Compound, Symmetry, Case, Functional, Remark, Result
cubic indium sesquioxide, -, "complex of an In vacancy defect and a H interstitial, charge -1, spin 1/2, on the In site with 6 O at a mean 2.19 Å, about C1 symmetry, nucleus: In with 6 O at 2.09 to 2.21 Å, 2.18 Å from the atom with the most spin", HSE06, this charge is never the stable one, indium-115 quadrupole coupling constant eQV_zz/h -176 MHz; nuclear quadrupole coupling asymmetry η 0.27; N↑ − N↓ in the atom's Voronoi cell -0.008 electrons; integrated s spin density inside the atomic PAW sphere -0.004 electrons; Np↑ − Np↓ in the atom's PAW sphere -0.007 electrons; d-orbital spin population in the atom's PAW sphere -0.001 electrons
indium gallium zinc oxide, P2/m, "Zn antisite on the In site, Ga and Zn ordered in rows, charge +1, spin 1, on the In site with 6 O at a mean 2.19 Å, about Cs symmetry, nucleus: In with 6 O at 2.15 to 2.24 Å, 2.24 Å from the atom with the most spin, mean of 2 alike", HSE06, -, indium-115 quadrupole coupling constant eQV_zz/h 151 MHz; nuclear quadrupole coupling asymmetry η 0.19; N↑ − N↓ in the atom's Voronoi cell -0.004 electrons; integrated s spin density inside the atomic PAW sphere -0.002 electrons; Np↑ − Np↓ in the atom's PAW sphere -0.003 electrons